DFT results

compound	symmetry	theory	DOS at the Fermi level [per eV per atom]
holmium copper silicide HoCu₂Si₂	I4/mmm	DFT-r2SCAN	0.22